{"formula": "HgInPSe", "sg": "R3m, no. 160", "xc": "BSE on r²SCAN", "P K-edge XLD [Mb]": 0.14, "BSE depth of the lowest-energy P K-edge XAS peak below the CBM [eV]": -2.1}
{"formula": "Ba2GeP2", "sg": "P21/c", "xc": "BSE on r²SCAN", "P K-edge XLD [Mb]": 0.23, "BSE depth of the lowest-energy P K-edge XAS peak below the CBM [eV]": -0.2}